First-principles data

- Au2CsP(010) surface (Cmcm), 14.4 Å thick film: PET-MAD-S 1.6 (machine-learned potential) surface energy σ 0.20 J/m^2
- CuRh5(110) surface (P4/mmm), 5.7 Å thick film: DFT-LDA (remark: doubtful: it includes the strain energy of another functional's geometry) surface energy σ 2.86 J/m^2
- AgCa2Cu2(100) surface (C2/c), 14.2 Å thick film: r2SCAN+rVV10 surface energy σ 0.94 J/m^2
- LaRuSn3(100) surface (I4mm), 7.1 Å thick film: DFT (r2SCAN) surface energy σ 0.98 J/m^2
- Al2Fe3Ge(10-10) surface (P63/mmc), 12.6 Å thick film: SevenNet-0 (machine-learned potential) surface energy σ 1.78 J/m^2
- RuPt4Pd (P4/mmm), (110) surface, 3.9 Å film: DFT (r2SCAN) surface energy σ 2.19 J/m^2
- AgAlCd2Se4(100) surface (I-42m), 9.0 Å thick film: PET-MAD-S 1.6 (machine-learned potential) surface energy σ 0.59 J/m^2
- ordered Mg0.4Cd0.6Se0.2Te0.8(11-20) surface (R3m), 9.0 Å thick film: DFT (PBEsol) surface energy σ 0.30 J/m^2
- ordered Hg0.5Zn0.5Se0.5Te0.5(100) surface (Pmn21), 8.5 Å thick film: DFT-LDA surface energy σ 0.29 J/m^2
- Ge2Hf2Ni(001) surface (C2/m), 8.5 Å thick film: DFT-LDA (remark: doubtful: it includes the strain energy of another functional's geometry) surface energy σ 2.17 J/m^2
- indium monotelluride(101) surface (I4/mcm), 10.8 Å thick film: MACE-MPA-0 (machine-learned potential) surface energy σ 0.28 J/m^2
- ordered In0.2Al0.8P0.8As0.2(11-20) surface (R3m), 4.0 Å thick film: PET-OMAD-S+D3(BJ) (machine-learned potential) surface energy σ 0.99 J/m^2
- AsN2S2Y6(110) surface (C2/m), 5.3 Å thick film: SevenNet-0 (machine-learned potential) surface energy σ 0.63 J/m^2
- Rb2SnTe4Zn2(010) surface (C2/m), 6.7 Å thick film: PET-MAD-S 1.6 (machine-learned potential) surface energy σ 0.32 J/m^2
- CdKSnTe4Tl(010) surface (I222), 12.6 Å thick film: hybrid DFT (HSE06) surface energy σ 0.13 J/m^2
- AlCuFeTi(110) surface (F-43m), 16.6 Å thick film: PET-OMat-S (machine-learned potential) surface energy σ 1.81 J/m^2